Computed values

Task: estimate the GGA-PBEsol result for BaCuBiS3 (P21/m) (-0.75% uniaxial strain along [010]).
Answer: energy relative to the unstrained structure 0.406 meV per atom and axial stress under uniaxial loading (tensile positive) -0.649 GPa

Q: What does PET-MAD-S 1.6 (machine-learned potential) give for tetragonal V$_2$CoIrSi$_2$ (P-4m2, tetragonal) (-1% [110] uniaxial strain)?
A: The energy relative to the unstrained structure is 0.935 meV per atom and the axial stress under uniaxial loading (tensile positive) is -2.190 GPa.

Task: estimate the MACE-MPA-0 (machine-learned potential) result for trigonal Zr$_2$Ni$_4$GaSb (P-3m1, trigonal) (-2% [1-100] uniaxial strain).
Answer: energy relative to the unstrained structure 3.687 meV per atom and axial stress under uniaxial loading (tensile positive) -3.869 GPa

Task: estimate the GGA-PBEsol result for rhombohedral Mg$_3$Hg$_2$STe$_4$ (R3m, rhombohedral) (ε = +3% along [1-100], all other strain components zero).
Answer: energy relative to the unstrained structure 5.385 meV per atom and axial stress under uniaxial loading (tensile positive) 1.809 GPa

Task: estimate the GGA-PBEsol result for SnGe2C3Si2 (P1) (+2.4% biaxial strain in the (001) plane, other dimensions held).
Answer: energy relative to the unstrained structure 15.69 meV per atom and mean in-plane stress (negative in compression) 7.136 GPa

Task: estimate the GFN1-xTB (tight binding) result for ε-Ti2N (P42/mnm) (+2.4% biaxial strain in the (110) plane).
Answer: energy relative to the unstrained structure 8.521 meV per atom and mean in-plane stress (negative in compression) 4.378 GPa

Task: estimate the r²SCAN result for MgLa2SiO6 (R-3) (-3.6% biaxial strain in the (0001) plane).
Answer: energy relative to the unstrained structure 38.11 meV per atom and mean in-plane stress (negative in compression) -15.99 GPa

Task: estimate the r²SCAN result for monoclinic HfScCu$_2$Si$_2$ (P2$_1$/m, monoclinic) (-2.4% biaxial strain parallel to (100)) (remark: doubtful).
Answer: energy relative to the unstrained structure 17.80 meV per atom

Task: estimate the PET-OMAD-S (machine-learned potential) result for orthorhombic Sn$_6$TeSe (Pmm2, orthorhombic) (+0.8% biaxial strain parallel to (010)).
Answer: energy relative to the unstrained structure 1.554 meV per atom and mean in-plane stress (negative in compression) 1.059 GPa

Task: estimate the r²SCAN result for a sheet of ZrSnS$_2$Se$_2$ (in-plane strain: -0.5%, biaxial).
Answer: energy relative to the unstrained structure 0.614 meV per atom and average in-plane stress (tensile positive) -0.421 N/m

Q: What does r²SCAN give for Li2HgSnS2Te2 (C2) (+3.6% shear strain between [010] and [001])?
A: The energy relative to the unstrained structure is 2.357 meV per atom and the shear component of the stress tensor is 0.722 GPa.

Task: estimate the PET-OMat-S (machine-learned potential) result for tetragonal Mo$_5$Ge$_3$ (I4/mcm, tetragonal) (+1.5% shear deformation between [100] and [001]).
Answer: energy relative to the unstrained structure 0.797 meV per atom and shear component of the stress tensor 1.121 GPa

Q: What does r2SCAN+D3(BJ) give for 21H-silicon carbide (+3% (0001) biaxial strain, out-of-plane dimension fixed)?
A: The energy relative to the unstrained structure is 34.45 meV per atom and the mean in-plane stress (negative in compression) is 16.82 GPa.

Q: What does GGA-PBEsol give for orthorhombic silver dicyanamide (Cmcm, orthorhombic) (ε = +2% along [001], all other strain components zero)?
A: The energy relative to the unstrained structure is 1.321 meV per atom and the axial stress under uniaxial loading (tensile positive) is 1.536 GPa.

Q: What does r²SCAN give for monoclinic Sr$_4$Ni$_3$PdIn$_4$ (Pm, monoclinic) (+2% biaxial strain parallel to (010)) (remark: doubtful)?
A: The energy relative to the unstrained structure is 3.533 meV per atom.

Q: What does r²SCAN give for La4PdO7 (C2/m) (-1% uniaxial strain along [001])?
A: The energy relative to the unstrained structure is 0.664 meV per atom and the axial stress under uniaxial loading (tensile positive) is -1.204 GPa.

Task: estimate the GFN1-xTB (tight binding) result for trigonal Sn$_2$Ge$_{13}$Si (P3m1, trigonal) (+5.4% shear deformation between [0001] and [11-20]).
Answer: energy relative to the unstrained structure 5.526 meV per atom and shear component of the stress tensor 1.298 GPa

Task: estimate the GGA-PBEsol result for orthorhombic AgSnTlS$_3$ (Cmcm, orthorhombic) (+1.6% biaxial strain parallel to (001)).
Answer: energy relative to the unstrained structure 1.202 meV per atom and mean in-plane stress (negative in compression) 0.662 GPa

Q: What does r²SCAN give for kesterite CZTS (+0.8% biaxial strain parallel to (110))?
A: The energy relative to the unstrained structure is 1.024 meV per atom and the mean in-plane stress (negative in compression) is 1.106 GPa.

Task: estimate the r²SCAN result for Cd2Ga2O5 (R3m) (+3.6% shear strain between [0001] and [11-20]).
Answer: energy relative to the unstrained structure 1.031 meV per atom and shear component of the stress tensor 0.706 GPa

Q: What does CHGNet 0.3.0 (machine-learned potential) give for orthorhombic Ba$_5$SrTi$_4$O$_{14}$ (Amm2, orthorhombic) (-0.5% [001] uniaxial strain)?
A: The energy relative to the unstrained structure is 0.148 meV per atom and the axial stress under uniaxial loading (tensile positive) is -0.643 GPa.

Task: estimate the PBEsol+D3 result for trigonal tellurium (P3$_1$21, trigonal) (-1.2% [0001] uniaxial strain) (remark: doubtful: it relaxed to a cell whose proportions differ from the given one's by over 8%).
Answer: energy relative to the unstrained structure 0.821 meV per atom and axial stress under uniaxial loading (tensile positive) -0.723 GPa

Task: estimate the MACE-MPA-0 (machine-learned potential) result for orthorhombic In$_2$Al$_2$PAs$_3$ (Cmm2, orthorhombic) (+3% (001) biaxial strain, out-of-plane dimension fixed).
Answer: energy relative to the unstrained structure 19.58 meV per atom and mean in-plane stress (negative in compression) 3.847 GPa

Q: What does SevenNet-l3i5 (machine-learned potential) give for orthorhombic cerium monosilicide (Pnma, orthorhombic) (-1.6% [010] uniaxial strain)?
A: The energy relative to the unstrained structure is 1.112 meV per atom and the axial stress under uniaxial loading (tensile positive) is -0.963 GPa.